DFT results

r2SCAN gives ordered Cd0.375Zn0.625S in P3m1 a calculated band-gap energy of 1.84 eV.
r2SCAN predicts that Ge1 Se1 Sn1 Te1 in P4mm (at 3 GPa) (remark: doubtful: so small a gap may close between the k-points) has a calculated band-gap energy of 0.07 eV.